DFT results

## tetragonal Dy1 Pb2 Ru2 [I4/mmm, No. 139]
PBEsol+DMFT results
long-time d-shell moment in the paramagnet (maximum over sites): 0.131 μB
largest instantaneous d-shell magnetic moment: 1.487 μB
quasiparticle mass renormalisation: 1.177

## rhombohedral Bi1 S3 Sc1 [R3c, No. 161], biaxial ε_∥ = -2%, (0001) plane
vdW-DF2 results
calculated band gap E_g: 1.5 eV